Simulation summary

half-Heusler ZrFeTe, temperature: 600, bands: hse06, doping: 21; r2SCAN's bands fitted to HSE06's (with spin-orbit coupling); bandgap of the input band structure (HSE06 with spin-orbit coupling, negative if the bands overlap) 1.84 eV
Hf3O (space group R-3c); phonons alone in r2SCAN, at 300 K; electron MFP at 300 K from r²SCAN 8.0 nm
Y3CN (space group Imm2), spin-orbit: if heavy; DFT (r2SCAN); ω_log 24.9 meV; r2SCAN λ⟨ω²⟩ with spin-orbit correction where applied 204 meV²
BS (space group C2/m), temperature: 300; HSE06+D3; lattice thermal conductivity along the most conductive direction at 300 K from the Boltzmann transport equation with HSE06 245.60 W/(m·K); average lattice thermal conductivity without isotope scattering at 300 K from the Boltzmann transport equation using HSE06 131.33 W/(m·K); four-phonon scattering fraction for heat-carrying phonons at 300 K (BTE, HSE06) 1.6 %; phonon MFP at 50% of cumulative κL at 300 K from the HSE06 Boltzmann transport equation 237.9 nm; phonon thermal conductivity along a at 300 K from the BTE with HSE06 force constants 31.58 W/(m·K); lattice thermal conductivity along the b axis at 300 K from the Boltzmann transport equation with HSE06 245.60 W/(m·K)
zinc blende BeS (space group F-43m), temperature: 300, grain: 20; hybrid DFT (HSE06); HSE06 κph(300 K) along the crystallographic c axis from the Peierls–Boltzmann equation 168.75 W/(m·K)
IrTe2 (space group C2/m); r2SCAN, for the best-conducting or the mean polarisation (remark: above a zero of ε1 at 0.31 eV that is too damped to count); energy ħω_pl of the lowest plasma resonance (highest-conductivity or mean polarisation) 19.96 eV
La3Ti4Si2N11 (space group P4bm); revTPSS; mass density 4.76 g/cm³
YLa2 (space group P6_3/mcm); DFT-PBEsol; E_form 0.03 eV/atom
ZnHgCuAgBr6 (space group P222_1); DFT (r2SCAN); high-frequency dielectric constant ε∞ (r2SCAN) 4.48
Mg2Si3O8 (space group C2/m); DFT (r2SCAN); mass density 3.69 g/cm³; cohesive energy 6.02 eV/atom
PbRh3Ge2 (space group P6/mmm); DFT (r2SCAN); E_form -0.39 eV/atom
In5Cu2O4Cl4 (space group Pmmn); r2SCAN, from the optical spectrum; intraband plasma frequency 3.04 eV